{"formula": "rhombohedral Sr7CaMn4Fe4O24", "sg": "R3m, No. 160", "xc": "r2SCAN+U", "E_f [eV/atom]": -2.37}
{"formula": "KCuF3", "sg": "P4/mbm", "xc": "r2SCAN", "E_f [eV/atom]": -2.39}
{"formula": "Sr2InS4", "sg": "P-1", "xc": "r2SCAN+rVV10", "E_f [eV/atom]": -1.68}
{"formula": "monoclinic AlCrCl6", "sg": "C2, No. 5", "xc": "r2SCAN+U+rVV10", "E_f [eV/atom]": -1.60}
{"formula": "orthorhombic VRh4Ir", "sg": "Cmmm, No. 65", "xc": "r2SCAN", "E_f [eV/atom]": -0.33}
{"formula": "orthorhombic La3AmO7", "sg": "Cmcm, No. 63", "xc": "r2SCAN", "E_f [eV/atom]": -3.44}
{"formula": "rhombohedral Zr5C3As2", "sg": "R-3m, No. 166", "xc": "r2SCAN", "E_f [eV/atom]": -1.12}
{"formula": "orthorhombic RbLa2CuSe4", "sg": "Cmcm, No. 63", "xc": "r2SCAN+rVV10", "E_f [eV/atom]": -1.82}
{"formula": "monoclinic Co2Mn3S8", "sg": "C2/m, No. 12", "xc": "r2SCAN", "E_f [eV/atom]": -0.68}
{"formula": "orthorhombic Ra2Nb2O7", "sg": "Cmc2_1, No. 36", "xc": "r2SCAN", "E_f [eV/atom]": -3.10}
{"formula": "RhAuSb4", "sg": "P21/c", "xc": "r2SCAN", "E_f [eV/atom]": -0.28}
{"formula": "triclinic Yb2CuGe4O12", "sg": "P-1, No. 2", "xc": "r2SCAN", "E_f [eV/atom]": -2.16}
{"formula": "cubic Fe7CoN2", "sg": "Fm-3m, No. 225", "xc": "r2SCAN", "E_f [eV/atom]": -0.05}
{"formula": "tetragonal NbMn4Ni15", "sg": "P4/mmm, No. 123", "xc": "r2SCAN", "E_f [eV/atom]": -0.21}
{"formula": "hexagonal Sc2Co3Ge", "sg": "P6_3/mmc, No. 194", "xc": "r2SCAN", "E_f [eV/atom]": -0.47}
{"formula": "tetragonal Ce2O2BrCl", "sg": "P4mm, No. 99", "xc": "r2SCAN+U", "E_f [eV/atom]": -3.40}
{"formula": "YIr3P2", "sg": "C2/m", "xc": "r2SCAN", "E_f [eV/atom]": -0.97}
{"formula": "tetragonal Ru2TaIn", "sg": "P4/mmm, No. 123", "xc": "r2SCAN", "E_f [eV/atom]": -0.34}
{"formula": "rhombohedral MnHfCl6", "sg": "R-3, No. 148", "xc": "r2SCAN+U+rVV10", "E_f [eV/atom]": -1.90}
{"formula": "tetragonal Ba2NiTe2F2", "sg": "P-4m2, No. 115", "xc": "r2SCAN", "E_f [eV/atom]": -2.39}
{"formula": "orthorhombic TiNiAs2", "sg": "Pnma, No. 62", "xc": "r2SCAN", "E_f [eV/atom]": -0.65}
{"formula": "hexagonal La6CuTe2", "sg": "P-62m, No. 189", "xc": "r2SCAN+rVV10", "E_f [eV/atom]": -0.84}
{"formula": "orthorhombic Sr2Pd3Au4", "sg": "Fmmm, No. 69", "xc": "r2SCAN", "E_f [eV/atom]": -0.60}
{"formula": "monoclinic ZrF4", "sg": "P2_1/c, No. 14", "measured": "ZrF4 (monoclinic, C2/c): formation enthalpy -1911.3 kJ/mol (298 K)", "xc": "r2SCAN", "E_f [eV/atom]": -4.04}